Simulation summary

Q: What does r2SCAN+rVV10 give for Y3P2Te (space group P63/mmc)?
A: The energy width ΔE of the hyperbolic window is 0.59 eV and the average interband ε₂ between 800 and 2500 nm is 8.4.